Simulation summary

Within rev-vdW-DF2, HCOOH* decomposition into HCO* and OH* on the Ru(0001) surface carrying 2.5 acac groups per nm² (1.59 nm² cell, acac: acetylacetonate) is found to have a C-O bond length in the transition state (breaking bond) of 1.95 Å, a modulus of the imaginary harmonic frequency of the transition structure on a rigid slab of 274 cm-1, a net Bader charge of the adsorbate at the transition state of -0.73 e and a zero-point vibrational energy correction to the forward reaction barrier of -0.06 eV.

Within rev-vdW-DF2, HCO* → CH* + O* on Al/Cu-terminated η2-CuAl(001) (axes b < c < a) is found to have a C-O bond length in the transition state (breaking bond) of 2.27 Å, a modulus of the imaginary harmonic frequency of the transition structure on a rigid slab of 220 cm-1, a net Bader charge of the adsorbate at the transition state of -2.39 e and a zero-point vibrational energy correction to the forward reaction barrier of -0.06 eV.

Within rev-vdW-DF2, the loss of one O atom from adsorbed HCHO to the Si/Ti-terminated Ti₅Si₃(0001) surface, leaving CH₂* and O* (remark: the program warned about an electronic state) is found to have a C-O bond length in the transition state (breaking bond) of 1.81 Å, a modulus of the imaginary harmonic frequency of the transition structure on a rigid slab of 589 cm-1, a net Bader charge of the adsorbate at the transition state of -1.56 e and a zero-point vibrational energy correction to the forward reaction barrier of -0.09 eV.

Within rev-vdW-DF2, the reaction CCO* → C2* + O* on Ir(100) is found to have a C-O bond length in the transition state (breaking bond) of 1.86 Å, a modulus of the imaginary harmonic frequency of the transition structure on a rigid slab of 482 cm-1, a net Bader charge of the adsorbate at the transition state of -1.10 e and a zero-point vibrational energy correction to the forward reaction barrier of -0.09 eV.